Calculated properties

1. a free-standing (010) film of 6 cation layers cut from polar orthorhombic (Pca21) HfO2, polar axis c, with 1 × (O replaced by 2 Cl) on each face per 26 Å² cell: one-shot HSE06 on r2SCAN+rVV10 orbitals and geometries (remark: not checked against measurements; the k-mesh can miss a band edge) E_ea relative to the bulk conduction-band edge (mean of both sides) 3.40 eV
2. isolated slab with 8 metal-atom layers built from bulk ferroelectric Pca21 Hf₀.₅Zr₀.₅O₂ in the (110) orientation, P ∥ c, alt. Hf/Zr planes, O swapped for 2 F on both sides, 3× per side per 37 Å²: r2SCAN+rVV10 (remark: not checked against measurements; it may have no barrier to the lower form; only metastable; the k-mesh can miss a band edge) E_ea relative to the bulk conduction-band edge (mean of both sides) 5.25 eV
3. T-phase (P42/nmc) ZrO₂ (101) film with 5 layers of metal ions and vacuum on both sides, 3.6 × 3.6 × 5.2 Å cell setting, surface peroxide formed by adding 4 O per face per 45 Å² cell: one-shot HSE06 on r2SCAN+rVV10 orbitals and geometries (remark: not checked against measurements; the k-mesh can miss a band edge) electron affinity from the bulk band edge for the surface with the higher vacuum level 2.96 eV, bulk-based EA of the surface with the lower E_vac 2.81 eV